Calculated properties

At the HSE06 on r²SCAN+rVV10 geometries level, Sn-substituted perovskite BaZrO3 (2 Sn on Zr sites per 8 formula units) (one special quasirandom structure, stress-free) (remark: not checked against measurements) shows an energy with respect to 0.75 BaZrO3 + 0.25 BaSnO3 in their perovskite phases of -38.8 meV per formula unit.